DFT results

MoTe₂ (molybdenum telluride), free-standing 2D crystal by optB86b-vdW → electron affinity 3.95 eV
GaSe (gallium selenide), free-standing 2D crystal by HSE06@PBE → electron affinity 3.45 eV
ZrS2, sheet, two layers, turned 180°, S over a deeper S by HSEsol → electron affinity 5.16 eV
Sb2Te3, sheet, two layers, turned 180°, Te over Sb by PBE+D3(BJ) (remark: doubtful) → electron affinity 4.21 eV
Bi2 Se1 Te2, free-standing 2D crystal, bilayer, parallel stacking, Te over Se by PBE+D3 → electron affinity 4.57 eV
Sb2SeTe2, sheet, two layers, parallel, Se over a deeper Te by PBE+D3(BJ) (remark: doubtful) → electron affinity 4.08 eV
ordered InSe₀.₅S₀.₅, free-standing 2D crystal, bilayer, parallel stacking, Se over S by HSE06@PBE (remark: doubtful) → electron affinity 4.61 eV
BiSbSe2Te, sheet, two layers, turned 180°, Se over Se by PBE+D3 → electron affinity 4.67 eV
WSeTe, sheet, two layers, turned 180°, Te over W by rev-vdW-DF2 (remark: doubtful) → electron affinity 4.69 eV
Bi₂Te₃ (bismuth telluride), free-standing 2D crystal, 180°-twisted bilayer, Te-on-Te stacking by r²SCAN+rVV10 → electron affinity 4.36 eV
MoSSe, sheet by DFT-r2SCAN (remark: doubtful) → electron affinity 3.70 eV
WTe₂ (tungsten telluride), free-standing 2D crystal by rev-vdW-DF2 → electron affinity 3.79 eV
B1 N1, free-standing 2D crystal, bilayer, 180° twist, N on top of B by rev-vdW-DF2 → electron affinity 1.60 eV
Bi2 Se2 Te1, free-standing 2D crystal, bilayer, parallel stacking, Se over Te by PBE0@PBE → electron affinity 4.36 eV
S1 Se1 W1, free-standing 2D crystal by DFT-PBE (remark: doubtful) → electron affinity 3.93 eV
MoS₂ (molybdenum sulfide), free-standing 2D crystal, bilayer, parallel stacking, S over S by DFT-HSE06 → electron affinity 3.95 eV
InSe (indium selenide), free-standing 2D crystal by PBE+D3(BJ) → electron affinity 4.37 eV
WSTe, sheet, two layers, parallel, S over W by DFT-r2SCAN (remark: doubtful) → electron affinity 3.00 eV
Sb1 Sc1 Se2 Te1, free-standing 2D crystal, bilayer, 180° twist, Te on top of Se by PBE+D3(BJ) (remark: doubtful: the smearing may have much effect on the result) → electron affinity 3.93 eV
InS, sheet, two layers, turned 180°, S over S by DFT (LDA) → electron affinity 5.03 eV
I1 Lu1 P1 Tl1, free-standing 2D crystal by rev-vdW-DF2 (remark: doubtful) → electron affinity 3.33 eV
SnBiSbS4, sheet, two layers, turned 180°, S over S by DFT (LDA) (remark: doubtful) → electron affinity 5.45 eV
Y2Te2Se, sheet, two layers, parallel, Te over Te by DFT-HSE06 → electron affinity 4.97 eV
Bi₂S₃ (bismuth sulfide), free-standing 2D crystal, 180°-twisted bilayer, S-on-S stacking by revPBE+D3(BJ) → electron affinity 5.14 eV
CdInAlS₄ (cadmium indium aluminum sulfide), free-standing 2D crystal by HSE06@PBE (remark: doubtful) → electron affinity 3.82 eV
Ga1 In1 Se1 Te1, free-standing 2D crystal, bilayer, 180° twist, Se on top of Te by HSE06@PBE (remark: doubtful) → electron affinity 4.24 eV
Ge1 S1 Se1, free-standing 2D crystal by HSE03 (remark: doubtful) → electron affinity 5.74 eV
Bi1 Sb1 Sn1 Te4, free-standing 2D crystal, bilayer, parallel stacking, Te above subsurface Te by PW91 → electron affinity 4.40 eV
PbSe, sheet, two layers, parallel, Pb over Se by DFT-r2SCAN (remark: doubtful) → electron affinity 5.85 eV
InGaS2, sheet, two layers, parallel, S over a deeper S by PBE+D3(BJ) (remark: doubtful) → electron affinity 4.33 eV
InGaSe2, sheet, two layers, parallel, Se over Se by DFT (LDA) (remark: doubtful) → electron affinity 4.74 eV
WS2, sheet, two layers, parallel, S over a hollow by rev-vdW-DF2 (remark: doubtful) → electron affinity 4.07 eV